First-principles data

With HSE06, we obtain for Cd4Mg2S3Se3 in No. 8 an average nearest-neighbor distance at the 6-coordinate Cd site of 2.779 Å.